With PBEsol, we obtain for Co-site Ru (RuCo) in CoIr3 (space group Pmmm) (12.5% Ru doping) an a of 2.676 angstrom, a lattice parameter b of 3.736 angstrom, a c of 5.314 angstrom, an average of the 12 shortest interatomic distances from the doping site of 2.657 angstrom and a relative variation of the volume per atom of 0.589 %.

With PBEsol, we obtain for neutral O in an interstitial position (O_i) in AgAu2 (space group I4/mmm) (27-atom supercell) (remark: doubtful) an electronic density of states near the Fermi level (within about 0.4 eV) of 0.244 states/eV per atom.

With r²SCAN+SOC, we obtain for In2PdPtBa(100) (space group P4/nmm) (film 7.1 angstroms in thickness) a calculated VBM–CBM gap of 0.00 eV.

Calculations on ZnV2N (space group R-3m) with PBEsol yield a minimum optical phonon frequency ω_min at the Γ point (imaginary modes negative) of 128.7 cm^-1.

With PET-OMat-S (machine-learned potential), we obtain for Al3NiRu4Ge2 (space group C2/m) an enthalpy of formation of -0.52 eV atom⁻¹.

Calculations on Co3V(0001) (space group P63/mmc) (film 6.0 angstroms in thickness) with r2SCAN (remark: doubtful) yield an E_vac − EF of 4.96 eV.

With r²SCAN+D4, we obtain for neutral Li in an interstitial position (Li_i) in AlGaBP3 (space group Cm) (36-atom supercell) a calculated widest gap in the density of states around EF of 1.174 eV and a calculated E_LUMO − E_HOMO of 0.000 eV.

Calculations on a neutral missing Se atom (VSe) in Y8GeSe3S3 (space group R-3m) (30-atom supercell) with HSE06 yield an electronic density of states near the Fermi level (within about 0.4 eV) of 0.378 states/eV per atom.

With r2SCAN, we obtain for WTaN (space group P3m1) an electronic density of states near the Fermi level (within about 0.2 eV) of 0.580 states/eV per atom and a Fermi velocity averaged over the Fermi surface of 6.288 10⁵ m/s.

With OFR2, we obtain for Al-site Si (SiAl) (site 2 of 2) in Al2CuAg3 (space group P3m1) (on 1 of 8 sublattice sites) an electronic density of states near the Fermi level (within about 0.4 eV) of 0.319 states/eV per atom.

Calculations on tantalum disulphide (space group R-3m) with HSE06 yield an electronic density of states near the Fermi level (within about 0.4 eV) of 0.377 states/eV per atom.

With HSE06, we obtain for BSi2P (space group I-42d) a calculated Eg^dir of 0.969 eV.

With PBEsol+DMFT, we obtain for layered lithium niobite a largest long-lived d-shell local moment in the paramagnetic state of 0.058 μ_B and a largest unscreened (instantaneous) d-shell local moment of 1.512 μ_B.

With PBEsol, we obtain for a neutral missing O atom (VO) (next to 2 Ga and 2 Mg) in AlGa3Mg2O8 (space group R3m) (28 atoms per supercell, pure elements as reference) an E_f of 5.33 eV.

Calculations on the (10-10) surface of SrAu6Si (space group R-3m) (7.7 Å film) with HSE06 yield a calculated VBM–CBM gap of 0.00 eV.

With HSE06, we obtain for O-site N (NO) in cesium uranyl tetrachloride (space group C2/m) (12.5% N doping) a calculated E_LUMO − E_HOMO of 2.094 eV, a total spin moment per cell of 1 μ_B and a largest single-site spin moment (m_max) of 0.588 μ_B.

With r2SCAN, we obtain for Sc5Si2Te (space group Fmmm) an a of 10.16 angstrom, a lattice parameter b of 10.16 angstrom and a c of 12.86 angstrom.

With r2SCAN, we obtain for a neutral missing Pd atom (VPd) (next to 2 As and 2 Ge) in Pd4La2Ge3As (space group P4mm) (30-atom supercell) an average nearest-neighbor outward relaxation at the defect site of -0.058 angstrom and a maximum displacement of a host atom from its unrelaxed position of 0.062 angstrom.

With TM, we obtain for neutral H in an interstitial position (H_i) in Zn4Ni3Pt (space group Pmmm) (32 atoms per supercell, pure elements as reference) (remark: doubtful: it includes the strain energy of another functional's geometry) an E_f of 0.43 eV.

With PET-OMat-S (machine-learned potential), we obtain for PdRhAs(100) (space group P4/nmm) (film 7.7 angstroms in thickness) a surface energy per unit area of 1.08 J/m^2.

With r2SCAN, we obtain for the (0001) surface of Mg4Zn3 (space group P63/m) (11.5 Å film) an average nearest-neighbor distance of 2.765 angstrom, a separation of the film's two opposite outermost atomic planes of 9.906 angstrom and a minimum nearest-neighbour distance of 2.698 angstrom.

With PBEsol, we obtain for CuCs5Sb2(11-20) (space group R-3m) (film 9.5 angstroms in thickness) an E_vac − E_CBM of 1.99 eV.

With PET-MAD-S 1.6 (machine-learned potential), we obtain for InRh3Mg2 (space group P4/mmm) an enthalpy of formation of -0.53 eV atom⁻¹.

Calculations on Ag3ScP2O8 (space group C2/m) with vdW-DF-cx yield a calculated VBM–CBM gap of 1.59 eV.